compound; space group; functional; result
NbTe2; Fmm2; r²SCAN+rVV10; "partial DOS of Nb 4d states at EF per eV and Nb atom 0.74; partial DOS of Te 5s states at EF per eV and Te atom 0.009; partial DOS of Te 5p states at EF per eV and Te atom 0.17"
C7H4Ag2O6S; P-1; r²SCAN+rVV10 shifted to the HSE06 gap; "589 nm refractive index along an indicatrix axis inclined at 21° to b 1.68; principal refractive index at 589 nm (23° from a) 1.96; refractive index (589 nm, 36° from c) 2.08"
Tl3MnCl5; I4/mcm; r²SCAN+U+rVV10; "Mn–Cl nearest-neighbor distance 2.36 Å; Tl–Cl nearest-neighbor distance 3.10 Å"
TiFe2P2; P-3m1; r²SCAN; "unscreened Drude plasma energy 2.59 eV; lowest plasmon energy ħω_pl 9.01 eV; solar energy absorption of an opaque layer 46 %; VLT (10 nm film) 26 %; average imaginary part of the interband relative permittivity (800–2500 nm) 36"
Ba3YbNb2O9; P-3m1; r²SCAN; "magnitude of the Yb spin magnetic moment with spin-orbit coupling 0.31 Bohr magnetons; spin contribution to the total magnetic moment with SOC 0.07 μB per formula unit"
SmCoSi2; Cmcm; r²SCAN; "stiffness matrix element C44 81.2 GPa; stiffness matrix element C55 50.9 GPa; stiffness matrix element C66 76.0 GPa"
Lu(OH)2Cl; Pnma; r²SCAN+rVV10; "in-plane electron mass 0.98 m0; m*_DOS (electrons) 1.0 m0; effective density of states at the conduction band edge at 300 K 2.5e+19 cm⁻³; energy separation to the next conduction band 0.25 eV; effective hole mass 1.7 m0; in-plane hole effective mass 1.4 m0"
EuP5O14; P21/c; r²SCAN shifted to the HSE06 gap; "refractive index extrapolated to infinite wavelength 1.58; electronic contribution to the dielectric constant 2.51; optical constant n at 589 nm 1.60; optical birefringence (λ → ∞) 0.018; birefringence at a wavelength of 589 nm 0.020; Abbe number 46"
C14H15NO3S; P2_1; r²SCAN+rVV10; "H–N nearest-neighbor distance 1.02 Å; C–H nearest-neighbor distance 1.08 Å; C–O nearest-neighbor distance 1.36 Å; nearest-neighbour spacing d(C–C) 1.38 Å; O–S nearest-neighbor distance 1.44 Å"
CaPd2Zn2; I4/mmm; r²SCAN; average volume per atom 19 A^3/atom
NaTl3Ga2I6; C2/m; r²SCAN+rVV10; "Ga quadrupolar coupling constant CQ (absolute value) 1.26 MHz; highest zero-field quadrupole resonance frequency of the Ga nuclei 0.647 MHz"
LiSn2F5; Cc; r²SCAN; "me* along b 0.56 m0; me* at 10° from the (100) plane normal 0.69 m0; electron effective mass along a direction 10° from [001] 1.2 m0"